Simulation summary

gaseous ZrH2F, name: fluorodihydridozirconium / PBE0-D3(BJ)//ωB97X-D3(BJ) (remark: not checked against measurements; a ground state's spin is unsure) / AEA 0.82 eV / negative-ion vertical detachment energy 0.95 eV
IGZO (space group P2/m), Hg$_{\mathrm{Ga}}$ defect, Ga and Zn ordered in rows, charge 0, spin 1/2, about Cs symmetry, nucleus: Hg with 5 O at 2.09 to 2.21 Å, part of the defect, 2.18 Å from the atom with the most spin / HSE06 / spin density integrated over the atom's Voronoi cell 0.191 electrons / l = 0 projected spin population in the atom's PAW sphere -0.028 electrons / p contribution to the site's PAW-sphere spin magnetisation -0.024 electrons / d-orbital spin population in the atom's PAW sphere 0.228 electrons
polar o-ZrO$_2$ co-doped with cation-site Y (3.12%) and anion-site F (1.56%), stress-free, one quasi-random Zr31YO63F cell, uniform polarization reversal through the tetragonal structure / r2SCAN+rVV10 (remark: this method missed its lab check; real films switch at far lower fields) / intrinsic coercive field from the maximum slope of the switching path, forward 10.4 MV/cm / intrinsic coercive field from the maximum slope of the switching path, backward 10.3 MV/cm
diamond cubic Si (space group Fd-3m), As on Si's site next to interstitial C, charge 0, spin 1/2, about Cs symmetry, nucleus: Si with 3 Si at 2.31 to 2.37 Å and 1 As at 2.34 Å, 3.36 Å from the atom with the most spin, mean of 2 alike / DD-PBE0 on HSE06 geometries (remark: sensitive to the k-mesh; the isotropic part lacks core polarization) / ²⁹Si Fermi contact term -34.2 MHz / A$_{dip}$(²⁹Si) (A∥ = A$_{iso}$ + 2A_dip) -5.24 MHz
the reaction Co(CO)2(NO)* → Co(CO)(NO)* + CO* on Co(0001) / harmonic transition-state theory on rev-vdW-DF2 (remark: this method missed its lab check on barriers; a ligand is bound by another atom than usual) / log10 of the reverse rate constant in s⁻¹ at 300 °C, per site at unit coverages 7.6
aqueous [Ge(OH)$_3$]⁻ ion, trigonal pyramidal, singlet / ωB97M-V/SMD//B3LYP-D4 with no outer waters / HOMO energy -7.927 eV / orbital energy of the possibly diffuse LUMO 1.351 eV / solvation free energy (continuum model) -306.7 kJ/mol / dipole moment about the center of mass 6.01 D
gaseous HCHO, name: formaldehyde / B2GP-PLYP-D3(BJ)//ωB97X-D3(BJ) / vertical IE 10.93 eV / adiabatic IP 10.84 eV
SiOCH, modeled as methylated amorphous SiO$_2$ with 2.8 Si-CH$_3$ and 1.4 OH per nm², reaction O-[C4H12NSi]* + Ta(NMe2)5 → O-Ta(NMe2)4* + [C4H12NSi]NMe2 (Ta(NMe2)5 = pentakis(dimethylamido)tantalum) at a full inhibitor layer of bis(dimethylamino)dimethylsilane (bound by SiMe2(NMe2)2 + H* → SiC4H12N* + C2H7N; 0.7 per nm²), 1.45 nm² cell / ωB97M-V//r2SCAN+rVV10 (remark: not checked against measurements; one patch of a glass that a learned potential made; the slab may have a lower form) / energy of the adsorbed products relative to the separated reactants -0.69 eV / ΔE, separated reactants → separated products -0.39 eV
MgO(100), starting from the clean surface, with 8.5 O per nm² each exchanged for 2 F, removal of one surface atom as MgF2(g), 1.41 nm² cell / rev-vdW-DF2//r2SCAN+rVV10 (remark: not checked against measurements; a rebuilt layer, which a real surface needn't reach; an upper bound) / removal energy of the most easily removed site found, with surface species providing any ligands 4.38 eV
interstitial Co in amorphous SiOCN containing 11% H, charge 0, mean over cells / r²SCAN (remark: not checked against measurements; the glass is a bond-switching model; a lower path may be missing) / barrier for 10 Å migration out of its deepest site 2.42 eV
gas-phase dissociative ionization e⁻ + ZnH(OEt) → Zn(OEt) + H⁺ + 2 e⁻ / ωB97M-V//ωB97X-D3(BJ) (remark: not checked against measurements) / thermochemical onset at 0 K 16.94 eV
zinc-blende GaSb (space group F-43m), interstitial Mg / DD-RSH-CAM / shortest Mg–Ga bond length, q = 0 2.80 Å
Si(NH$_2$)$_2$F-NH$_2$ + H$_3$PO$_4$ reaction in water (Si–N bond breaking, silicon nitride cluster model), 3 further explicit waters, etchant at 1 mol/L, associative path / ωB97M-V/C-PCM//B3LYP-D4 (remark: this method missed its lab check; ωB97M-V's Si-N barriers are far below those from measured etch rates) / ΔG‡(25 °C, largest rise from reactants or any earlier minimum) 35.3 kJ/mol / decadic logarithm of the Eyring–Polanyi rate per bond in s⁻¹ at 25 °C with etchant at 1 mol dm⁻³ 6.6
Br⁻ production by DEA to gas-phase PtOBr with PtO as the neutral fragment / CCSD(T)//ωB97X-D3(BJ) (remark: not checked against measurements; some of this molecule's thresholds have a large triples correction; a ground state's spin is unsure) / thermochemical onset at 0 K -0.47 eV
non-crystalline In–Ga–Zn oxide with [In]:[Ga]:[Zn] = 5:1:3, In atom (neighbours O at 2.06, 2.13 and 2.17 Å; nearest metal Zn at 2.71 Å; 2.14 Å from the defect) with the most spin in its sphere at an O vacancy holding one H (charge 0; as H on metal; the missing O was bonded to 2 In, 1 Ga and 1 Zn; nearest metals Ga at 2.0 Å, In at 2.1 Å, In at 2.2 Å, Zn at 2.4 Å and In at 3.4 Å) / r²SCAN (remark: a learned potential made the glass; this form is never the stable one in HSE06) / site-projected s spin magnetisation (PAW sphere) 0.162 electrons / p spin population ρ$_p$ inside the atom's PAW sphere 0.103 electrons / d-orbital spin population in the atom's PAW sphere -0.003 electrons
gaseous CH3N(CH3)CHCH2, 10 Pa in 100 Pa of N2 / unimolecular rate theory on CCSD(T)//PBE0-D3(BJ) (remark: the same calculation in ωB97M-V missed its lab check on main-group rates; faster routes may be missing) / decadic logarithm of the maximum total rate coefficient for single-step unimolecular decomposition in s⁻¹ at 100 °C -21.2 / decadic logarithm of the maximum total rate coefficient for single-step unimolecular decomposition in s⁻¹ at 200 °C -12.8 / decadic logarithm of the maximum total rate coefficient for single-step unimolecular decomposition in s⁻¹ at 300 °C -7.3 / decadic logarithm of the maximum total rate coefficient for single-step unimolecular decomposition in s⁻¹ at 400 °C -3.4 / lower bound on the temperature at which the total one-step unimolecular decomposition rate reaches 0.01 s⁻¹ 445 °C
an O vacancy near the interface of SiO2 on the polar faces of 4H-SiC, 3.8 Å into the amorphous SiO2 from interface 2, the C face, (000-1), of 4H-SiC against SiO2, at a site bonded to 2 Si / TASK (remark: one site in one model; a metastable level in HSE06; the same calculation in HSE06 missed its lab check) / E(+2/+1) − E$_V$ in terms of the 4H-SiC valence band edge 1.53 eV / E(+1/0) − E$_V$ in terms of the 4H-SiC valence band edge 0.06 eV
HBr adsorbed on Cl-terminated Ge(100)-(2×1) with one Cl per dimer atom, coverage 0.78 per nm², intact / RPBE-D3//r2SCAN+rVV10 (remark: not checked against measurements) / adsorption energy (negative if bound) -0.16 eV
gas-phase reaction InH2(SH) → InH2 + SH / ωB97M-V//PBE0-D3(BJ) (remark: not checked against measurements) / ΔH$_{diss}$(298 K) of the bond 333.1 kJ/mol / ΔG$_r$ at 298 K and 1 bar 292 kJ/mol / ΔG$_r$ at 500 K and 1 bar 263 kJ/mol / ΔG$_r$ at 700 K and 1 bar 236 kJ/mol
amorphous Si3N4 with 4.3 NH2 and 4.3 NH per nm², RuO4 adsorbed on a full inhibitor layer of HCOOH (bound by HCOOH + NH2* → CHO2* + NH3; 4.3 per nm²), 1.16 nm² cell / optB88-vdW//r2SCAN+rVV10 (remark: not checked against measurements; one patch of a glass that a learned potential made; the slab has a lower form) / ΔE$_{ads}$ for the molecularly adsorbed state (negative = stable) -0.60 eV
the reactant complex of the gas-phase ligand exchange Cu(Me-amd) + BH3 → CuH + BH2N(C(CH3)(NCH3))(CH3), singlet; Me-amd: N,N'-dimethylacetamidinate / ωB97X-D3(BJ) / B–N distance (bond formed in the reaction) 3.12 Å / Mayer bond order of the new B–N bond made by the reaction 0.14
aqueous conversion of [VO2(H2O)4]⁺ (distorted octahedral, singlet) to [VO(OH)2(H2O)]⁺ (tetrahedral, singlet), balanced by liquid water / r2SCAN-D4/SMD//B3LYP-D4 with no outer waters (remark: not checked against measurements) / ΔG° at 25 °C 15.1 kJ/mol
a free-standing (111) film of 5 cation layers cut from polar orthorhombic (Pca21) HfO2, polar axis c, at -3% biaxial strain, with 1 × (OH⁻ added on the positive face and H⁺ added on the negative face) per 42 Å² cell / r2SCAN+rVV10 (remark: not checked against measurements) / mean d(M–O_3c) at the P⁺ surface 2.14 Å / average Bader charge of O_3c on the P+ surface -1.32 e / mean d(M–O_4c) at the P⁺ surface 2.15 Å / average Bader charge of O_4c on the P+ surface -1.33 e / average cation–OH bond length for 2-fold coordinated OH on the positive polar surface 2.21 Å / Bader charge averaged over OH species bonded to 2 cations at the surface with positive bound charge -0.69 e
[Zn(H$_2$PO$_4$)$_2$(H$_2$O)$_3$](aq), trigonal bipyramidal, singlet, ligand bound by 2 phosphoryl O, protonated at phosphoryl O ×4; ligand, in any protonation state: phosphate / ωB97M-V/SMD//B3LYP-D4 with no outer waters / HOMO energy -10.614 eV / orbital energy of the possibly diffuse LUMO 0.365 eV / solvation free energy (continuum model) -248.9 kJ/mol / magnitude of the dipole moment 19.29 D
the reaction RuO(Me-amd)* → Ru(Me-amd)* + O* on Ru(0001), Me-amd: N,N'-dimethylacetamidinate / harmonic transition-state theory on r2SCAN+rVV10//rev-vdW-DF2 (remark: the same calculation in rev-vdW-DF2 missed its lab check on barriers) / log10 of the forward rate constant in s⁻¹ at 200 °C 7.4 / log10 of the forward rate constant in s⁻¹ at 300 °C 8.4 / log10 of the forward rate constant in s⁻¹ at 400 °C 9.0 / log10 of the reverse rate constant in s⁻¹ at 300 °C, per site at unit coverages 6.0
second transition state in the aqueous oxidation of the Si-H bond of Si(SiH3)2(OH)-H (a cluster model of silicon) by HO2⁻, 3 further explicit waters, etchant at 1 mol/L, multistep oxidation; at this point: H-O forms, Si-H breaks, O-O breaks and H transfer / B3LYP-D4/C-PCM / Si-H bond distance (bond to the leaving group) 1.625 Å / absolute value of the imaginary frequency 629 cm⁻¹
W (110), bare, reaction Ru(PhEt)(Et-chd) → Ru(PhEt)* + Et-chd* (Ru(PhEt)(Et-chd) = (1-ethyl-1,4-cyclohexadiene)(ethylbenzene)ruthenium), 1.13 nm² cell / optB88-vdW//r2SCAN+rVV10 (remark: r2SCAN+rVV10 missed its lab check on barriers; crowded by its periodic images; from a constrained structure, not a true saddle; the adsorbed molecule has a nearly broken bond) / activation barrier from the adsorbed state 0.56 eV
dissociative ionization of gaseous TaH$_2$Cl into TaHCl + H⁺ + 2 e⁻ by electron impact / B2GP-PLYP-D3(BJ)//ωB97X-D3(BJ) (remark: not checked against measurements; a ground state's spin is unsure) / thermochemical onset at 0 K 16.77 eV
the gas-phase ion-pair formation e⁻ + AlH(NMe3) → AlH⁻ + NMe3⁺ + e⁻ / PBE0-D3(BJ)//ωB97X-D3(BJ) (remark: not checked against measurements) / thermochemical onset at 0 K 7.99 eV
gas-phase reaction BMe2(CF3) → BMe2 + CF3 / a collision-limit estimate on ωB97M(2)//PBE0-D3(BJ) (remark: not checked against measurements) / log10 k$_∞$ (s⁻¹), upper bound, 200 °C -30.4 / log10 k$_∞$ (s⁻¹), upper bound, 300 °C -21.7 / log10 k$_∞$ (s⁻¹), upper bound, 400 °C -15.7
slab of hexagonal wurtzite AlN(0001) in contact on both sides with the (0001) surface of short-circuited titanium electrodes, 8 cation planes thick, hcp Ti strained to fit the film, single domain / r2SCAN+rVV10 (remark: the same calculation in HSE06 missed its lab check; the electrode is strained by up to 5.9%; an interface reacted) / Φ$_n$ (P pointing away from the interface) 2.10 eV / electron injection barrier at the electrode to which the polarization points 3.21 eV / depth of the valence-band maximum below the electrode Fermi level (P away from the interface) 2.86 eV / Φ$_p$ (P pointing toward the interface) 1.75 eV
aqueous cleavage of the Si-O bond of Si(C3H7)(OH)2-OSiH3 (a cluster model of a low-k film or a silane's monolayer) by F⁻, 3 further explicit waters, etchant at 1 mol/L, associative path / ωB97M-V/SMD//B3LYP-D4 (remark: this method missed its lab check) / reactant-complex free energy at 25 °C, referenced to the free reactants 23.3 kJ/mol / free energy of the Si–F bond-forming transition state TS1 relative to the isolated reactants at 25 °C 59.4 kJ/mol / free energy ΔG of the reaction intermediate referenced to infinitely separated reactants (adduct, 25 °C) 44.3 kJ/mol / Gibbs energy of the Si–O cleavage transition state (TS2) at 25 °C measured from the reactants at infinite separation 65.8 kJ/mol / ΔG$_{PC}$ relative to isolated reactants (T = 25 °C) 36.9 kJ/mol